Computed values

Crystal  Symmetry  System  Functional  Volume per atom [A^3/atom]
trigonal SnGe  P3m1, trigonal  -  r2SCAN  28.9
tetragonal SnZnS2  P4mm, tetragonal  -  LDA  20.7
orthorhombic AlY3N4  Cmmm, orthorhombic  Imma ordering  PET-MAD-S 1.6 (machine-learned potential)  13.3
orthorhombic SnSi3O8  Immm, orthorhombic  -  BLYP  9.4